Computed values

NbF5* + SiI3* -> NbF4* + SiFI3* on Si-terminated NbSi2 (10-12) was studied in rev-vdW-DF2 (remark: this method puts whole depositions too far uphill), where its ΔEr (each adsorbed species calculated separately) equals 0.21 eV.
the reaction cyclo[CH(SiCl)CHCHCHCH]* → cyclo[CH(Si)CHCHCHCH]* + Cl* on Si-terminated ZrSi2(021) (axes c < a < b) was studied in rev-vdW-DF2 (remark: not checked against measurements), where its ΔEr (each adsorbed species calculated separately) equals -0.80 eV.
Within r2SCAN+rVV10, the etch step (*N)SiF3 + PF5(g) → *N(PF4) + SiF4(g) (PF5 breaking the last Si-N back bond; once the site has reacted with 2 HF; the site also has a dative bond) on β-phase Si3N4(0001) with mixed surface termination, 6.0 NH2 plus 6.0 NH per nm² (1.50 nm² surface cell) (remark: not checked against measurements; other bonds change too; the reference surface relaxed to a lower form) is found to have a reaction energy at infinite separation of both reactants and products of -0.10 eV.
The reaction OH* + EtSH → SEt* + H2O (surface group's replacement) on hydroxylated MgO(111), 13.1 bridging OH/nm² (0.91 nm² surface cell) was studied in r2SCAN+rVV10 (remark: not checked against measurements; the product isn't quite the equation's), where its E_rxn (separated products vs. separated reactants) equals 0.82 eV.
Within rev-vdW-DF2, the reaction AlH3F* → AlH2F* + H* on Al/Ir-terminated IrAl(110) (remark: this method puts whole depositions too far uphill; a bond is so stretched that an adsorbate may be little more than its pieces) is found to have a ΔEr (each adsorbed species calculated separately) of -0.43 eV.
the surface reaction CH2NH2_ads → CHNH2_ads + H_ads on CoAl(110), Al/Co termination was studied in rev-vdW-DF2 (remark: not checked against measurements), where its ΔEr (each adsorbed species calculated separately) equals -0.33 eV.
The reaction H* + H* → H2(g) (recombinative desorption) at the two atoms of the upper terrace's last dimer (Si-H and Ge-H) on otherwise clean Si(001)-(2×1) with rebonded SB step edges (4.73 nm² surface cell) was studied in r2SCAN+rVV10 (remark: not checked against measurements; other bonds change too; the steps were kept buckled, though a level form with spins is lower in some methods), where its reaction energy ΔEr to the isolated products equals 1.57 eV.
Si2H6* → 2 SiH3* on Cl-precovered Mo(110) (8.9 Cl/nm²) (surface cell area 1.12 nm²) was studied in RPBE//rev-vdW-DF2 (remark: not checked against measurements; an adsorbed state may be short-lived; the layer rearranges into a higher form than its reference, and a lower one may exist), where its ΔEr (each adsorbed species calculated separately) equals 2.04 eV.
The reaction Ru(tmm)(CO)3 → Ru(tmm)(CO)2* + CO (Ru(tmm)(CO)3 = tricarbonyl(trimethylenemethane)ruthenium) at a full inhibitor layer of bis(dimethylamino)dimethylsilane (bound by SiMe2(NMe2)2 + H* → SiC4H12N* + C2H7N; 0.7 per nm²) on methylated amorphous SiO2 (a model of SiOCH), with 2.8 Si-CH3 and 1.4 OH per nm² (1.45 nm² cell) was studied in ωB97M-V//r2SCAN+rVV10 (remark: not checked against measurements; one patch of a glass that a learned potential made; the slab may have a lower form), where its reaction energy including product desorption, relative to the separated reactants equals 0.96 eV.
AlH(CH3)(a) → AlH(a) + CH3(a), RhAl(110), Al/Rh termination was studied in r2SCAN+rVV10//rev-vdW-DF2 (remark: this method puts whole depositions too far uphill; a bond is so stretched that an adsorbate may be little more than its pieces), where its ΔEr (each adsorbed species calculated separately) equals 0.88 eV.
Within rev-vdW-DF2, the reaction O2* → 2 O* on Ni-terminated δ-Ni2Si(100) (axes b < a < c) (remark: not checked against measurements) is found to have a ΔEr (each adsorbed species calculated separately) of -3.60 eV.
The reaction O-H* + Hf(NEtMe)4 → O-Hf(NEtMe)3* + HNEtMe (Hf(NEtMe)4 = tetrakis(ethylmethylamido)hafnium) at a full inhibitor layer of acetylacetone (enol) (bound by Hacac + OH* → C5H7O2* + H2O; 3.3 per nm²) on amorphous HfO2 with 6.7 OH per nm² (1.19 nm² cell) was studied in r2SCAN+rVV10 (remark: not checked against measurements; a surface atom is drawn up, over an unknown barrier; one patch of a glass that a learned potential made), where its reaction energy before product desorption, relative to the separated reactants equals 0.43 eV and its reaction energy including product desorption, relative to the separated reactants equals 0.71 eV.